First-principles data

Se4SnSrZn (Ama2, No. 40) by r2SCAN+rVV10 -> ΔEf -1.09 eV/atom
Ba3Fe2Ge4O14 (C2, No. 5) by Boltzmann equation in the hybrid HSE06 (remark: without scattering by spins) -> ratio of κL along the most conductive direction to that along the least conductive at 300 K (Boltzmann transport, HSE06) 1.40, phonon thermal conductivity κph at 300 K in the direction of poorest heat conduction, calculated with HSE06 1.78 W m-1 K-1, average κL at 300 K (HSE06, BTE) 2.04 W m-1 K-1